When neodymium-doped ZrO₂ in the polar Pca2_1 phase, Nd on 6.25% of cation sites with compensating V_O on 1.56% of O sites ((111) film, -2% biaxial strain, Zr₃₀Nd₂O₆₃ SQS cell, homogeneous polarization switching via the tetragonal phase) is calculated with HSE06 on r2SCAN+rVV10 geometries (remark: 4f levels left out), the calculated band gap (at the transition state) is 5.00 eV. We ran ωB97M-V//ωB97X-D3(BJ) on the homogeneous gas-phase protolytic reaction between GeCl₄ and (CH₃)₂NNH₂ producing GeCl₃NHN(CH₃)₂ and HCl and found that its reaction enthalpy at 298 K is 29.0 kJ/mol, its Gibbs energy of reaction at 100 °C and 1 bar is 33.6 kJ/mol, its Gibbs energy of reaction at 200 °C and 1 bar is 35.4 kJ/mol, its Gibbs energy of reaction at 300 °C and 1 bar is 37.2 kJ/mol and its Gibbs energy of reaction at 400 °C and 1 bar is 38.9 kJ/mol. We ran HSE06 ΔSCF on r2SCAN geometries on the N-Ti pair (N_O–Ti_Hf) in HfZrO₄ (Pc) (polar orthorhombic phase, Hf and Zr in alternate (001) planes, charge +1, on the O site with 2 Hf at 2.04 to 2.14 Å and 1 Zr at 2.17 Å, atom: N with 1 O at 1.51 Å, 1 Ti at 2.09 Å, 1 Hf at 2.18 Å and 1 Zr at 2.32 Å, part of the defect) (remark: such values missed their lab check) and found that its core-level N 1s binding-energy shift (relative to N on O's site at charge -1) is 2.81 eV. We ran harmonic transition-state theory on r2SCAN+rVV10//rev-vdW-DF2 on the surface reaction CCHCHCC_ads → CHCHCC_ads + C_ads at the Al/Ru-terminated (110) surface of RuAl (remark: the same calculation in rev-vdW-DF2 missed its lab check on barriers; the slab's lower magnetic state isn't used) and found that its log10 of the forward rate constant in s⁻¹ (200 °C) is -1.2, its log10 of the forward rate constant in s⁻¹ (300 °C) is 1.4, its log10 of the forward rate constant in s⁻¹ (400 °C) is 3.2 and its log10 of the backward rate constant in s⁻¹ (300 °C, per site at unit coverages) is 0.4. We ran PBE0-D3(BJ)/SMD//B3LYP-D4 on the aqueous cleavage of the Si-C bond of Si(OH)2F-CH3 (a cluster model of a low-k organosilicate) by H3PO4 (3 further explicit waters, etchant at 1 mol/L, associative path) (remark: this method missed its lab check; the change with temperature is unreliable) and found that its log10 of the Eyring rate per bond in s⁻¹ (80 °C, 1 mol/L of etchant) is -12.5 and its log10 of the Eyring rate per bond in s⁻¹ (160 °C, 1 mol/L of etchant) is -9.9. When gaseous GaMe3(NCMe) (name: (acetonitrile)trimethylgallium) is calculated with binary-encounter-Bethe (BEB) theory on G0W0 levels//ωB97X-D3(BJ) (remark: not checked against measurements), the electron energy at the peak of the ionization cross section is 73 eV. We ran RPBE//rev-vdW-DF2 on the decomposition of Al(CH₃)₃Cl* to Al(CH₃)₃* + Cl* over aluminum-terminated Al₃Ta(110) with preadsorbed carbon (8.6 atoms/nm²) (lateral cell area: 1.4 nm²) (remark: the layer has a lower arrangement that the search missed; the surface itself rearranges; counts from the reactant's rearranged layer; may include a further rebuilding of the surface; the clean surface's value is doubtful) and found that its energy of the transition state less that on the clean surface, both relative to the gas is -0.78 eV. We ran optB86b-vdW on a bilayer van der Waals heterostructure of MgBr₂ on SnSe₂ with parallel AbC BcA stacking (anion positions in capital letters, lowest plane first, strained to remove the lattice mismatch) (remark: not checked against measurements) and found that its electrostatic potential step (vacuum above minus below) is 122.0 mV, its interlayer shear mode of rigid layers is 13.4 cm-1 and its interlayer breathing mode of rigid layers is 28.5 cm-1.